DFT results

| Formula | Space group | System | Method | Remark | Result | measured |
|---|---|---|---|---|---|---|
| Fe₇CoAl₂Si₆ | R-3m, #166 | spin-orbit: if heavy | DFT-r2SCAN | - | minimum over directions of the phonon-limited resistivity ρ at 300 K (r2SCAN, with SOC correction if any) 3.15 micro-ohm cm; resistivity anisotropy ρ_max/ρ_min (r2SCAN, with any spin-orbit correction) 1.05; electrical resistivity due to phonon scattering at 77 K in the Ziman approximation, using r2SCAN with any correction for spin-orbit interaction 0.22 micro-ohm cm; temperature coefficient of the phonon-limited resistivity at 300 K (r2SCAN, with any spin-orbit correction) 0.462 % per K; r2SCAN Drude scattering time τ of electrons at 300 K, including any SOC correction 103.0 fs; Drude plasma frequency from r2SCAN, SOC-corrected where applicable 3.82 eV | - |
| TiC | P63/mmc | (11-24) surface | DFT-r2SCAN | - | surface energy 2.42 J m-2 | TiC (Fm-3m): mean surface energy = 1.19 J/m² (face) |
| Cu₂WS₄ (copper tungsten sulfide) | P-42c, #112 | - | r2SCANh | - | heat of formation -0.56 eV atom⁻¹ | - |
| WC-type NbN | P-6m2 | - | DFT-r2SCAN | - | density ρ 8.17 g/cm³; signed distance to the hull of all other phases (positive above) 6 meV/atom; crystal binding energy relative to isolated atoms 6.93 eV atom⁻¹; D(E_F) 0.08 per eV per atom | NbN (phase not stated): density = 8.4 g/cm³ (298 K), cohesive energy = 347 kcal/mol |
| Ag₂AuCrS₄ | Pbam, #55 | - | DFT-r2SCAN | - | total magnetic moment per atom 0.00 μB per atom | - |
| Co₄PtGa₅ | P4/mmm, #123 | - | DFT-r2SCAN | - | heat of formation -0.24 eV atom⁻¹ | - |
| Cu₅Zn₄Al | P4/mmm, #123 | - | DFT-r2SCAN | - | heat of formation -0.14 eV atom⁻¹ | - |
| SrPd3O4 | Pm-3n | - | DFT-r2SCAN | - | density ρ 7.83 g/cm³; signed distance to the hull of all other phases (positive above) -87 meV/atom; crystal binding energy relative to isolated atoms 4.49 eV atom⁻¹; D(E_F) 0.14 per eV per atom | - |
| InAlSb₂ | I-42d, #122 | - | DD-r2SCANH with spin-orbit coupling | - | computed band-gap energy 1.23 eV | - |
| Cs₂ZnTiO₄ | P2₁, #4 | - | DFT-r2SCAN | - | density ρ 4.84 g/cm³; signed distance to the hull of all other phases (positive above) 2 meV/atom; crystal binding energy relative to isolated atoms 4.73 eV atom⁻¹ | - |
| Li3SmI6 | C2/m | - | DFT-HSE06 | 4f levels left out | computed band-gap energy 3.90 eV | - |
| Po₂Te₃ | R-3m, #166 | - | phonons alone in PBEsol, at 300 K, with spin-orbit coupling | - | resistivity due to phonon scattering at 300 K, calculated with spin-orbit interaction 22.79 micro-ohm cm; electron mean free path at 300 K including spin-orbit coupling 5.3 nm | - |
| Co3NiB2 | Pma2 | (013) surface | DFT-r2SCAN | - | surface energy 2.83 J m-2 | - |
| SnGeS₂ | Pmc2₁, #26 | wavelength: 670, thickness: 2500, diameter: 30, bias: 5, gap: HSE06, bands: semilocal | a photodiode's simulation (drift-diffusion, with HSE06's gap and AMSET on r2SCAN's bands) | - | photodiode 3 dB bandwidth 3.33 GHz; QE at 670 nm 95 %; product of 3 dB bandwidth and QE 3.17 GHz; saturation photocurrent density 875.5 A/cm² | - |
| GeSi₂As₃ | C2/m, #12 | - | r2SCAN+rVV10 | - | rigidity modulus 23 GPa; E 57 GPa | - |
| CuV₂O₆ (copper(II) metavanadate) | P2₁/c, #14 | temperature: 300 | Boltzmann equation in r2SCAN | without scattering by spins | directionally averaged lattice thermal conductivity κ_L at 300 K from the r2SCAN phonon BTE 3.48 W/m-K; r2SCAN BTE phonon thermal conductivity κ_ph in the direction of poorest heat conduction at 300 K 2.77 W/m-K; max-to-min anisotropy ratio of the phonon thermal conductivity at 300 K from r²SCAN BTE calculations 1.75 | - |
| Bi₂BeO₄ | Fddd, #70 | (111)-oriented surface | DFT-r2SCAN | - | E_vac − E_VBM 4.34 eV | - |
| SO₂Cl₂ (sulfuryl dichloride) | Fdd2, #43 | (110)-oriented surface | r2SCAN+rVV10 | - | surface energy 0.11 J m-2 | - |
| Ti₄NbO₅ | P4/mmm, #123 | - | DFT-r2SCAN | - | density ρ 5.30 g/cm³; crystal binding energy relative to isolated atoms 6.52 eV atom⁻¹; D(E_F) 0.512 per eV per atom | - |
| CaMn₄O₅ | I4/m, #87 | (001)-oriented surface | r2SCAN+U | - | E_vac − E_VBM 3.88 eV | - |
| calcium metaborate(I) | - | - | an optimally tuned hybrid (PBE-based) | - | computed difference between the minimum direct gap and the fundamental gap with the optimally tuned hybrid functional 0.12 eV; optimally tuned short-range exact-exchange fraction 36.6 %; mean-square spread of the Wannier orbital chosen for optimal tuning 1.01 Å² | - |
| ThRhPd₂ | Cmcm, #63 | - | r2SCAN+rVV10 | - | density ρ 12.78 g/cm³; signed distance to the hull of all other phases (positive above) 34 meV/atom; crystal binding energy relative to isolated atoms 6.11 eV atom⁻¹; D(E_F) 0.62 per eV per atom | - |
| NaSbTeO₆ | P321, #150 | - | r2SCAN+rVV10 | - | rigidity modulus 61 GPa; E 158 GPa | - |
| NiWSe₂Cl₂ | P3m1, #156 | temperature: 300 | r2SCAN+rVV10 | without scattering by spins | maximum over directions of the lattice thermal conductivity (LTC) at 300 K using r²SCAN with a dispersion correction 34.1 W/m-K; isotopically pure average lattice thermal conductivity at 300 K (r2SCAN, BTE) 24.30 W/m-K; r2SCAN phonon thermal conductivity in the a direction at 300 K from Boltzmann transport theory 34.11 W/m-K; lattice contribution to the thermal conductivity along b at 300 K (Boltzmann transport, r2SCAN meta-GGA) 34.11 W/m-K; lattice contribution to the c-axis thermal conductivity at 300 K from Boltzmann transport theory at the r2SCAN level 0.53 W/m-K | - |